crystal  case  theory  remark  adsorption energy (negative if bound) [eV]
CH$_3$OH on EtCp-precovered Ru(10$\bar{1}$5) (1.8 EtCp/nm²)  slab cell with a surface area of 1.69 nm²  optB88-vdW//rev-vdW-DF2  the same calculation in rev-vdW-DF2 missed its lab check on clean surfaces  -0.80